First-principles data

Compound & Case & Theory & Remark & Log10 of the equilibrium fractional coverage by the intact molecule, ignoring reactions (400 °C) \\
\hline
pristine (100) surface of TiN & MoCl5 adsorbed on a full inhibitor layer of 1,2-ethanedithiol (bound by ethanedithiol → C2H5S2* + ½ H2; 3.4 per nm²), A = 1.78 nm², P = 10 Pa & transition-state theory on r2SCAN+rVV10 & not checked against measurements; it binds more strongly between the inhibitors; its electronic state is in doubt; the adsorbed precursor is ionized, so this holds only at about one per cell; the reference layer relaxed to a lower form; with estimated vibrations & 0.0 \\